Computed values

PBEsol on HSE06 geometries run on hexagonal La2O3 (space group P-3m1), N on O's site next to Sr on La's site, charge +3, spin 1/2, on the O site with 4 La at a mean 2.39 Å, about C1 symmetry, nucleus: O with 6 La at 2.60 to 2.80 Å, 3.23 Å from the atom with the most spin finished: a_iso(¹⁷O) = -1.12 MHz, anisotropic part b of the ¹⁷O hyperfine interaction (A∥ = a_iso + 2b) = -1.87 MHz, site spin magnetisation (Voronoi-cell integration) = 0.013 electrons
r2SCAN+rVV10 run on AlN(10-10) with coadsorbed OH (one on each surface Al) and H (one on each surface N), etch step *Al + *OH + HF(g) + HF(g) → *Al-F + HF(g) + H2O(g) (HF turning OH into H2O, with a second HF as the proton's relay), A_cell = 0.93 nm² (remark: the surface is metastable, as it has a lower form) finished: Al-F distance in the product between the atoms that were meant to bond = 3.38 Å
r2SCAN meta-GGA run on baddeleyite-type hafnium oxide, Al–Y complex (Al_Hf–Y_Hf), charge state -2 finished: Bader charge on a single O atom at 4.2 Å from the defect centre = -1.37 e
rev-vdW-DF2 run on decomposition of surface-bound SiCl2I2 to surface-bound SiClI2 and Cl on Si-terminated ZrSi2(021) (c < a < b) (remark: this method missed its lab check; the path may rise further; only an estimate, as no saddle converged) finished: activation energy from the adsorbed reactant = 0.15 eV, transition-state energy relative to the gas-phase reactant = -0.62 eV